Computed values

With SevenNet-l3i5 (machine-learned potential), we obtain for Ba1 Bi2 Sc2 Se7 (R32) a formation energy of -1.00 eV atom⁻¹.